DFT results

[PET-MAD-S 1.6 (machine-learned potential)] Pt7Pd [Fm-3m]: longitudinal sound velocity vl (polycrystalline) = 3.551 km s⁻¹, transverse elastic wave velocity in the polycrystal = 1.265 km s⁻¹, Debye temperature ΘD from the average sound velocity = 172.2 K
[HSE] cubic lanthanum hexaboride [Pm-3m], on the lattice of CaB6: computed band gap = 0.00 eV
[HSE] Ir2Sn2SeS [Pc], -1.2% biaxial strain in the (010) plane (remark: doubtful): hole effective mass (harmonic mean over directions) = 0.331 m0
[GGA-PBEsol] orthorhombic MnAu2Al [Pmmm]: average volume per atom = 15.6 Å³ per atom
[HSE06+BSE] rhombohedral gallium nitride [R3m]: index of refraction at 589 nm (excitons included) = 2.461 [lab value: GaN (wurtzite, P63mc): refractive index 2.3 (infrared)]
[HSE06+D3(BJ)] hexagonal NbW3Se6Te2 [P-6m2], +1.6% uniaxial strain along [1-100], other dimensions held: DOS within ~0.4 eV of EF = 0.198 states/eV per atom
[GGA-PBEsol] Ca2LaPt2PdGe3 [Amm2], on the lattice of Ca2LaPt2PdSn3: mean nearest-neighbour distance = 2.840 Å
[MACE-MPA-0 (machine-learned potential)] cubic PuZn2 [Fd-3m]: VRH shear modulus G = 32.98 GPa, Young's modulus E in the Hill approximation = 86.17 GPa, second-order elastic constant C11 = 135.9 GPa, second-order elastic constant C12 = 43.36 GPa, second-order elastic constant C44 = 26.22 GPa, Poisson's ratio (Hill) = 0.306